Crystal, Symmetry, System, Method, Remark, ω_max(Γ) [cm⁻¹]
SrMgC2O6, R-3, +1% biaxial strain in the (0001) plane, r²SCAN, without LO-TO splitting, 1446